Computed values

* YAlSc4In2N8 (C2/m): HSE (remark: doubtful: it includes the strain energy of another functional's geometry) energy of mixing from YSc2InN4 and AlSc2InN4 in the P2/m structure 30.11 meV/atom